MnFe3Co3 (space group Fmm2), +1.2% uniaxial strain along [010] by r²SCAN → magnetization M 2.5 μB/atom
Pd₅Ni₂ (space group No. 12) by r²SCAN → magnetization M 0.5 μB/atom